First-principles data

compound, space group, functional, energy of formation [eV per atom]
TiAlSe3, #62, r2SCAN meta-GGA, -1.2